First-principles data

orthorhombic CsMgAgS₂ (Cmme, #67), -1.5% biaxial strain parallel to (010); DFT-HSE06; lowest ω_opt(Γ) (< 0 if imaginary) 28.29 cm-1
tetragonal Ti₂CO (I4₁/amd, #141); HISS; lowest ω_opt(Γ) (< 0 if imaginary) 244.0 cm-1
1T-tantalum disulfide (P3̄m1, #164), uniaxially strained by +3.6% along [112̄0]; vdW-DF3-opt1; lowest ω_opt(Γ) (< 0 if imaginary) 211.2 cm-1
monoclinic SnFBr (C2/m, #12); rVV10; lowest ω_opt(Γ) (< 0 if imaginary) 27.74 cm-1
IrNiIn4 (P4/mmm), on the lattice of IrNiSn4; HISS; lowest ω_opt(Γ) (< 0 if imaginary) 88.19 cm-1
trigonal Sn₃S₂Se₄ (P3m1, #156); r²SCAN+D3(BJ); lowest ω_opt(Γ) (< 0 if imaginary) 19.60 cm-1
orthorhombic Zr₄IrCu (Cmmm, #65); DFT-HSE06; lowest ω_opt(Γ) (< 0 if imaginary) 74.93 cm-1
orthorhombic TaSe₂F (Imma, #74); SevenNet-0 (machine-learned potential); lowest ω_opt(Γ) (< 0 if imaginary) -120.8 cm-1
GaAl2P3 (Immm); DFT-r2SCAN; lowest ω_opt(Γ) (< 0 if imaginary) 92.94 cm-1
hexagonal Mn₃Sn; DFT-HSE06; lowest ω_opt(Γ) (< 0 if imaginary) 96.29 cm-1
tetragonal LaPtGe₂Si (I4mm, #107); DFT-PBEsol; lowest ω_opt(Γ) (< 0 if imaginary) 89.66 cm-1; phonon-induced electrical resistivity parallel to the basal plane at room temperature 14.60 μΩ-cm; c-axis resistivity due to electron-phonon scattering at room temperature 40.35 μΩ-cm; electron-phonon coupling strength λ 0.344; electronic mean free path ℓ at room temperature 10.56 nm
MgTe (F-43m), +2% uniaxial strain along [001]; DFT-PBEsol; lowest ω_opt(Γ) (< 0 if imaginary) 235.6 cm-1; average ε∞ 5.588; zero-frequency electronic refractive index (directional average) 2.364; double refraction (ne − no) 0.009